Calculated properties

A Zn atom (bonded to 4 O; 2.48 Å from the defect) at interstitial H (charge -1; as a hydroxyl; nearest metals Ga at 2.4 Å, Zn at 2.5 Å, Zn at 2.5 Å, Zn at 2.9 Å and Ga at 3.1 Å) in InGaZnO4 in a low-density amorphous state at 5.53 g/cm³ was studied in r²SCAN (remark: not checked against measurements; a learned potential made the glass; it may ionize in a larger cell; metals trap two of the electrons, and in HSE06 such forms are almost never as stable as charge +1; includes a lasting rearrangement of the glass; without the cell's charged background, about 0.2 eV higher per unit of positive charge; with the core hole its sign may differ), where its initial-state Zn 1s core-level shift (CLS) from the mean Zn binding energy in the defect-free film equals 0.32 eV and its initial-state zinc 1s core-electron binding energy minus that of the same atom without the defect equals -0.08 eV.